Calculated properties

r2SCAN+rVV10 predicts that neutral V_Sr in Bi₃Sr in Pm3̄m (Sr-rich limit) has a defect formation energy of 2.81 eV.

hybrid DFT (HSE06) gives the (022̄1) surface plane of Rb₃H₆TeO₆Cl₃ in R3̄c (terminated by Rb (out of RbHO₂) over H, O, HCl, RbCl, Cl (out of HCl) and RbHO₂, from the bulk band edges) an electron affinity of 2.31 eV.

r2SCAN with HSE06 band edges gives Nb_Hf in cotunnite hafnium(IV) oxide in Pnma (remark: further charges may be stable) a unpaired electrons (charge +1) of 0.00, a unpaired electrons (charge 0) of 1 and a unpaired electrons (charge -1) of 2.

DFT (r2SCAN) predicts that Zn_Sn–Al_Sn in rutile tin(IV) oxide has a binding energy (positive if they attract) (Al_Sn(-1) + Zn_Sn(-1) → Al_Sn–Zn_Sn(-2)) of -0.07 eV and a binding energy (positive if they attract) (Al_Sn(-1) + Zn_Sn(-2) → Al_Sn–Zn_Sn(-3)) of -0.72 eV.

hybrid DFT (HSE06) gives the (101̄2) surface plane of 6H-MoCr₂Ba₃O₉ (terminated by Ba (out of BaO₂) over a half layer of Ba, 2 O (out of BaO₂) and Cr, from the bulk band edges) an ionization energy of 4.28 eV.

DFT (r2SCAN) predicts that the interchange of one In atom and one Pd atom in InPdLa₂O₆ in P2₁/c (charge: 0) has an energy to exchange two nearby atoms of -0.59 eV.

DFT (r2SCAN) gives the (112) surface of ZrPtZn5 in P4/mmm (ending in 2 Zn over ZrPtZn) a work function of 4.08 eV.

DFT (r2SCAN) predicts that the (100) surface plane of MgN₃O₉ in Cc (terminated by O over N) has a work function of 8.25 eV.

r2SCAN+rVV10 gives ZrTe3 in P21/m a layer thickness between outermost nuclei of 6.82 Å, a layer strain when freed of 0.0 %, a layer spacing in the crystal of 10.15 Å and a shortest contact between layers of 4.17 Å.

r2SCAN with HSE06 band edges predicts that N_O in X1-lanthanum monosilicate (crystallographic site 4e, x/a = 0.29, y/b = 0.07, z/c = 0.37) has a transition level above valence band (0/-1) of 2.04 eV and a transition level below conduction band (0/-1) of 4.20 eV.

DFT (r2SCAN) gives the (101) surface plane of AlZn₂Ni₅ in I4/mmm (terminated by Ni over Ni and Ni and, on the other side, terminated by Zn over Ni and Al) a mean surface energy of 2.28 J/m² and a mean tensile surface stress averaged over directions of 1.5 N/m.

r2SCAN with HSE06 band edges gives Cl_O in wollastonite (monocalcium silicate) in P1̄ (Wyckoff position 2i (0.24, 0.63, 0.52)) a zero phonon line (hole capture at charge -1) of 4.79 eV, a relaxation energy (hole capture at charge -1) of 1.75 eV, an emission peak if radiative (hole capture at charge -1) of 3.04 eV and an emission width at 300 K (hole capture at charge -1) of 0.84 eV.